Computed values

## Ba3Ti2MnO9 in P-3m1, neutral Ti antisite on the Ba site (Ti(Ba)) (site 1 of 2), 45-atom cell, from the pure elements
HSE results
remark: doubtful: it includes the strain energy of another functional's geometry
formation energy: 3.55 eV

## Sc3Zr in C2/m, neutral vacant Zr site (Va(Zr)), 32-atom cell, Sc-rich
r²SCAN results
formation energy: 1.79 eV

## Ti4C2AsP in P-6m2, neutral C antisite on the As site (C(As)), 32-atom cell, from the pure elements
PET-OMAD-S (machine-learned potential) results
formation energy: 2.86 eV

## BaFeAl3 in Pm-3m, neutral Al antisite on the Fe site (Al(Fe)), 35-atom cell, from the pure elements
GGA-PBEsol results
formation energy: 2.65 eV